Calculated properties

The (010) face of monoclinic In3 S6 Sc1 in P2_1/m, no. 11 (3.8 Å slab) was studied in HSE, where its surface energy per unit area equals 0.14 J/m².
The (110) face of monoclinic Ag1 Ca1 La1 Te3 in P2_1/m, no. 11 (7.7 Å slab) was studied in HSE12s (remark: doubtful: it includes the strain energy of another functional's geometry), where its surface energy per unit area equals 0.50 J/m².
The (001) surface of CaAlF6 in Fm-3m (4.0 Å film) was studied in r²SCAN, where its surface energy per unit area equals 0.40 J/m².
The (101) surface of La4YSn3 in I4/mcm (8.3 Å film) was studied in HSE (remark: doubtful: it includes the strain energy of another functional's geometry), where its surface energy per unit area equals 0.90 J/m².
Within r²SCAN, the (100) surface of Cr3Al4 in I4/mmm (4.5 Å film) (remark: doubtful: it includes the strain energy of another functional's geometry) is found to have a surface energy per unit area of 1.70 J/m².
The (0001) surface of SrCa8Bi6 in R-3 (14.5 Å film) was studied in HSE (remark: doubtful: it includes the strain energy of another functional's geometry), where its surface energy per unit area equals 0.43 J/m².
The (100) face of epsilon-HFeO2 (8.3 Å slab) was studied in SevenNet-l3i5 (machine-learned potential), where its surface energy per unit area equals 1.12 J/m². Measurements on HFeO2 (lepidocrocite (γ), Cmcm) find a mean surface energy of 0.62 J/m² (surface enthalpy, unhydrated surface).
The (11-20) face of NiAs-type ScTe in P6_3/mmc, no. 194 (6.1 Å slab) was studied in HSE (remark: doubtful: it includes the strain energy of another functional's geometry), where its surface energy per unit area equals 0.75 J/m².